Calculated properties

an optimally tuned hybrid with spin-orbit coupling gives Li1 Lu1 O6 Sc1 Ta1 (#7) a calculated E_gap of 6.52 eV. r2SCAN+rVV10 gives F2 Nb1 O4 V1 (#154) a volumetric mass density of 4.07 g/cc, a formation energy with respect to competing phases of 13 meV per atom and a crystal binding energy relative to isolated atoms of 6.00 eV/atom.